cubic BAs in F-43m, Y on B's site, charge +2, Y relaxed off the site | r²SCAN (remark: rough, as its electronic state depends on the k-points) | distance r(Y–As) to the nearest As (counting atoms neighbouring Y or its initial position): 2.51 Å | yttrium–arsenic separation (2nd–3rd closest As atoms neighbouring Y or its initial position): 2.52 Å | interatomic distance from Y to each of its 2 nearest B among the neighbours of Y and of its original site: 2.72 Å | 4th shortest Y···As contact distance among As atoms adjacent to Y or to its initial position: 2.90 Å